Simulation summary

Calculations on the yttrium–nitrogen complex (Y_Al–N_O) in alpha-Al2O3 (R-3c) (charge 0, spin 1/2, about C1 symmetry, nucleus: Al with 5 O at 1.83 to 1.99 Å and 1 N at 1.92 Å, 1.92 Å from the atom with the most spin) with PBEsol on HSE06 geometries (remark: the sign means little, as η is near 1) yield an e²qQ/h of ²⁷Al of 4.24 MHz.
With PBEsol on HSE06 geometries, we obtain for Mg on Al's site next to a vacancy of Al in wurtzite AlN (P63mc) (charge 0, spin 1, about Cs symmetry, nucleus: Al with 4 N at 1.87 to 1.88 Å, 5.11 Å from the atom with the most spin, mean of 2 alike) (remark: the ground state is unsure; may be spin-contaminated) an e²qQ/h of ²⁷Al of 2.63 MHz and a net unpaired spin inside the atomic Voronoi polyhedron of 0.002 electrons.